Computed values

compound	space group	system	theory	remark	energy of substitution [eV]
Sb4SeTe5	Cm, monoclinic	bromine on the tellurium site (site 3 of 5), 1-in-15 replacement	r²SCAN+D3(BJ)	doubtful: it includes the strain energy of another functional's geometry	-0.5